Calculated properties

## Sn<sub>6</sub>GeO<sub>8</sub> [F-43m]
r2SCAN+rVV10 results
enthalpy of formation: -1.49 eV atom⁻¹

## HP-LaPtSn
r2SCAN results
enthalpy of formation: -1.16 eV atom⁻¹

## NaAg<sub>7</sub>Rh<sub>8</sub>S<sub>16</sub> [Cm]
r2SCANh results
enthalpy of formation: -0.58 eV atom⁻¹

## Fe<sub>2</sub>Pt [I4<sub>1</sub>/amd]
r2SCAN results
enthalpy of formation: -0.22 eV atom⁻¹

## YZrRu<sub>2</sub> [P4/mmm]
PBEsol results
enthalpy of formation: -0.47 eV atom⁻¹

## LiPdBi<sub>2</sub> [P-3m1]
r2SCAN+rVV10 results
enthalpy of formation: -0.36 eV atom⁻¹

## KYP<sub>2</sub>O<sub>7</sub> [P2<sub>1</sub>/m]
r2SCAN results
enthalpy of formation: -2.91 eV atom⁻¹

## CaPd<sub>2</sub>P<sub>2</sub> [I4/mmm]
r2SCAN results
enthalpy of formation: -0.92 eV atom⁻¹

## Pr2Zn2I [P-6m2]
r2SCAN+rVV10 results
enthalpy of formation: -0.76 eV atom⁻¹

## Ca<sub>5</sub>V<sub>3</sub>O<sub>13</sub> [P6<sub>3</sub>/m]
r2SCAN results
enthalpy of formation: -3.02 eV atom⁻¹

## Na<sub>2</sub>SiOS<sub>2</sub> [Cmc2<sub>1</sub>]
r2SCAN results
enthalpy of formation: -1.68 eV atom⁻¹

## Ca<sub>2</sub>ZrO<sub>4</sub> [Pbam]
r2SCAN results
enthalpy of formation: -3.49 eV atom⁻¹